Calculated properties

## Zn-on-Hf substitutional defect near the amorphous HfO$_2$/amorphous InGaZn$_4$O$_7$ heterointerface, z = 2.5 Å into a-HfO$_2$ (z = 0 at interface 1), bonding neighbors: 7 O
hybrid DFT (HSE06) results
remark: one site in one model; a metastable level; this method missed its lab check; includes rebonding
vertical charge transition level above the VBM of amorphous InGaZn$_4$O$_7$ (charge +1 → 0): 2.88 eV
reorganisation energy released in charge state 0 after vertical charge transition from +1: 1.64 eV
configuration coordinate displacement ΔQ for the +1/0 transition: 9.7 amu^½ Å